Simulation summary

crystal	space group	system	experiment	theory	result
ordered GaTe0.5Se0.5	P-3m1, no. 164	sheet, 2-layer-thick film	-	PBE+D3	ionization potential 5.0 eV
GeBiSbTe4	R3m	-	GeBiSbTe4 (trigonal, R-3m): band gap 0.2 eV	optB86b-vdW	theoretical smallest direct gap 0.523 eV